Compound & Symmetry & Case & Theory & Remark & E − E(P63mc, form 1) [meV per atom] \\
\hline
4H-ZnS & - & P63mc configuration 2 prior to optimization & DFT-LDA & doubtful: it includes the strain energy of another functional's geometry & 1.20 \\
2H-SiC & P6$_3$mc & initially wurtzite & PET-MAD-S 1.6 (machine-learned potential) & - & 7.93 \\